formula & space group & case & theory & result & observed \\
\hline
Cu5InSi2Se8 & P1 & - & HSEsol & theoretical electronic band gap Eg with SOC included 0.73 eV; density 5.48 g/cm³; ΔE vs. competing phases 33 meV per atom & - \\
PrWN3 & R3c & - & r²SCAN & bulk modulus B 188 GPa & - \\
Aurivillius-phase PbBi2Nb2O9 & #36 & elements: metals & r²SCAN & lowest antisite pair formation energy 0.20 eV & - \\
CaV2O6 & #12 & - & HSE & theoretical minimum vertical gap between the valence and conduction bands 4.53 eV & - \\
ZrRh3Ge2 & #194 & - & r²SCAN & theoretical Eg 0.00 eV & - \\
Al32BiAs31 & #215 & - & r2SCANh & formation energy per atom -0.63 eV per atom & - \\
Fe7Ga3 & #12 & - & r²SCAN & magnetization M 1.77 μB/atom & - \\
Fe2Co7Al6 & #166 & - & r²SCAN & density 6.36 g/cm³; ΔE vs. competing phases 117 meV per atom; cohesive energy Ec 4.61 eV per atom; D(EF) 0.36 per eV per atom & - \\
Zr2Co3Ga & #194 & (0001) slab, no spin & GGA-PBEsol & surface energy γ 2.28 J m⁻² & - \\
InGaO3 & #148 & - & HSE & theoretical minimum vertical gap between the valence and conduction bands 3.58 eV; theoretical electronic band gap Eg with SOC included 3.42 eV & InGaO3 (β-Ga2O3 type, C2/m): band gap 3.3 eV (approximate) \\
IrPtGe2 & Pmn21 & - & r²SCAN & bulk modulus B 182 GPa & - \\
MgHfSe3 & #148 & (0001) slab & r2SCAN+rVV10 & surface energy γ 0.20 J m⁻² & - \\
Zn(NH2)F & #19 & - & r2SCAN+rVV10 & bulk modulus B 35 GPa & - \\
calcite-type ZnCO3 & - & - & r²SCAN & magnetization M 0.00 μB/atom & - \\
LuNbO4 & #141 & - & r²SCAN & magnetization M 0.00 μB/atom & - \\
ZrCuSiAs-type LaZnAsO & - & (102) slab & the study of adsorption in HSE06+D4 (starting from r2SCAN+rVV10's structures) & E_ads(C) from HSE06+D4 5.39 eV & - \\
NaCu2O4 & #88 & - & r2SCAN+U+rVV10 & density 4.65 g/cm³; D(EF) 0.376 per eV per atom & - \\
CaUZr22O24N16 & #6 & - & r2SCANh & theoretical electronic band gap Eg with SOC included 2.87 eV; ΔE vs. competing phases 35 meV per atom & - \\
CsTiO(OH)3 & #166 & - & HSE & theoretical minimum vertical gap between the valence and conduction bands 6.51 eV; theoretical electronic band gap Eg with SOC included 6.49 eV; density 2.93 g/cm³; ΔE vs. competing phases 23 meV per atom & - \\
ordered Hf0.75Zr0.25O2 & #2 & - & HSE & theoretical minimum vertical gap between the valence and conduction bands 5.58 eV & - \\
MnAlI3 & #148 & (01-12) slab & r2SCAN+U+rVV10 & surface energy γ 0.22 J m⁻² & - \\
HgZn13Ga2Al2S16Cl8 & #81 & - & HSE & theoretical Eg 2.84 eV & - \\
Y3Sb5O12 & #217 & - & r²SCAN & theoretical Eg 3.61 eV & - \\
KCu2PaSe4 & #8 & - & r²SCAN & density 5.35 g/cm³; cohesive energy Ec 4.27 eV per atom & - \\